Crystal & System & Functional & Remark & ¹⁷O QCC (C_Q) [MHz] & Asymmetry parameter η of the electric field gradient tensor \\
\hline
amorphous oxide with a metal composition of In:Ga:Zn = 5:1:3 & O atom (bonded to 1 In, 1 Ga and 2 Zn; 3.62 Å from the defect) at an O vacancy holding two H (charge 0; as two H on metals; the missing O was bonded to 3 In and 1 Zn; nearest metals In at 2.0 Å, In at 2.5 Å, Zn at 2.5 Å, In at 2.7 Å and In at 2.8 Å) & r2SCAN meta-GGA & such values missed their lab check; a learned potential made the glass; includes a lasting rearrangement of the glass & 2.30 & 0.77 \\